Computed values

Within HSE06, the (001) facet of Hf4NbN4 (space group No. 87) (thickness t = 4.5 Å) (remark: doubtful: it includes the strain energy of another functional's geometry) is found to have a surface energy γ of 1.80 J/m².